Computed values

r2SCAN predicts that Fe2Rh4Ir3 [C2/m, No. 12] has a Rh–Ir nearest-neighbor distance of 2.64 angstrom, a Fe–Ir nearest-neighbor distance of 2.65 angstrom and a shortest Rh–Rh distance of 2.66 angstrom.